transition-state theory on r²SCAN+rVV10 predicts that the reaction Ru(tmm)(CO)3 → Ru(tmm)(CO)2* + CO (Ru(tmm)(CO)3 = tricarbonyl(trimethylenemethane)ruthenium) at a full inhibitor layer of benzoic acid (bound by PhCOOH + NH2* → C7H5O2* + NH3; 4.3 per nm²), less one molecule per cell, on amorphous Si3N4 surface with 4.3 NH2 nm⁻² and 4.3 NH nm⁻² (A = 1.16 nm², P = 10 Pa) (remark: not checked against measurements; a higher saddle may lie on the way; from a constrained structure, not a true saddle; its edge-sharing tetrahedra may be unusually reactive; one patch of a glass that a learned potential made; the slab has a lower form; with estimated vibrations) has a log10 of the prefactor of the reaction from the adsorbed state in s⁻¹ (250 °C) of 13.5 and a log10 of the rate constant of the reaction from the adsorbed state in s⁻¹ (250 °C) of -15.8.